Computed values

According to DFT-PBE, ZnSiO3 ilmenite has a calculated widest band gap in the vicinity of the Fermi level of 3.655 eV and a calculated electronic gap between occupied and empty levels of 3.655 eV.

According to DFT-PBEsol, substitutional Ge on the As site (Ge_As) (next to 4 Al) in Al2Ga2InAs5 (R3m) (sublattice concentration 1/20) has a calculated widest band gap in the vicinity of the Fermi level of 0.386 eV and a calculated electronic gap between occupied and empty levels of 0.000 eV.

At the PBE+D3 level, Ga substituting for Si in α-cristobalite SiO2 (P41212) (1 in 8) shows a calculated widest band gap in the vicinity of the Fermi level of 5.809 eV and a calculated electronic gap between occupied and empty levels of 0.000 eV. In the lab, undoped SiO2 (phase not stated) shows a band gap of 9.0 eV (300 K).

According to HSE06@PBE, GeCS4 (I-4) has a calculated widest band gap in the vicinity of the Fermi level of 2.908 eV and a calculated electronic gap between occupied and empty levels of 2.908 eV.